Calculated properties

Task: estimate the HSE06 result for interstitial H in amorphous In-Ga oxide (In:Ga = 2:1) (mean over 4 sites with 2 In around the site) (remark: a learned potential made the glass; not checked against measurements; in r2SCAN it would probably ionise first at some sites; a larger cell would probably lower r2SCAN's barrier at most sites).
Answer: minimum barrier for a single hop converting M–H to hydroxyl, q = -1 1.14 eV

Task: estimate the r2SCAN result for interstitial H in amorphous In-Sn oxide (In:Sn = 1:1) (mean over sites) (remark: a learned potential made the glass; not checked against measurements).
Answer: lowest single-hop barrier for proton transfer to another O, charge +1 0.78 eV